CuAl7 [C2/m, no. 12], neutral Cu antisite on the Al site (Cu_{Al}) (site 2 of 4), simulation box of 24 atoms by PBEsol -> DOS near E_F (about ±0.4 eV) 0.395 states/eV per atom
TiSi [Cmmm, no. 65], Si-site As (As_{Si}), doped at 1 in 16, biaxially strained by +0.8% in the (010) plane by optB88-vdW (remark: doubtful: it includes the strain energy of another functional's geometry) -> substitution energy -0.12 eV
wurtzite SiGe [P63mc, no. 186], (11-20) face, H-terminated 5.9 Å slab by r2SCAN -> centre-to-centre vertical distance between the film's highest and lowest atoms other than hydrogen 3.850 Å, minimum pair distance r_min (H atoms omitted) 2.383 Å
GaScN2 [R3m, no. 160], (11-20) face, film thickness 9.9 Å by PBE (remark: doubtful: it includes the strain energy of another functional's geometry) -> surface energy σ 1.30 J/m^2
Al2B3N4P [Cm, no. 8] by PBEsol -> cell length a 9.216 Å, b lattice parameter 2.899 Å, cell length c 7.234 Å
InGaAlSb3 [Imm2, no. 44], (010) face, film thickness 4.4 Å by PBEsol -> E_vac − E_VBM 4.89 eV
rock-salt HfC [Fm-3m], (001) surface, 9.2 Å film by PBEsol -> DOS near E_F (about ±0.2 eV) 0.162 states/eV per atom
AgCo3 [Pm-3m], (111) surface, 8.5 Å film by PET-OMat-S (machine-learned potential) -> surface energy σ 1.38 J/m^2
ZrN [I4/mmm, no. 139], at a (001) biaxial strain of -0.75% by rev-vdW-DF2 -> DOS near E_F (about ±0.4 eV) 0.321 states/eV per atom
MnFeNi2 [I-4m2, no. 119] by PBEsol (remark: not the ground state) -> spin polarisation near the Fermi level -23.23 %, largest single-site spin moment (m_max) 3.036 Bohr magnetons
HfNb2C3 [C2/m, no. 12], (100) face, film thickness 14.4 Å by PET-OMAD-S (machine-learned potential) -> surface energy σ 3.39 J/m^2
In2GaSb3 [Cm, no. 8], Ga-site Sn (Sn_{Ga}), site fraction 1/5 by r2SCAN -> calculated electronic gap between occupied and empty levels 0.000 eV